A Nb-on-Ti substitution in lead titanium oxide (C2/c, #15) (crystallographic site 4e, x/a = 0, y/b = 0.7, z/c = 0.25) was studied in r2SCAN with HSE06 band edges, where its ZPL for capture of a valence-band hole (initial charge state 0) equals 3.22 eV, its Franck-Condon shift dFC for capture of a hole by a center of charge 0 equals 0.84 eV, its avg. phonon energy (h⁺ capture at q = 0) equals 67 meV, its lower bound on the electron–phonon coupling strength (Huang–Rhys S) for hole capture at defect charge 0 equals 12.5, its classical hole capture barrier from the configuration coordinate diagram (initial charge 0) equals 1.70 eV and its emission maximum assuming radiative hole capture by a center of charge 0 equals 2.39 eV.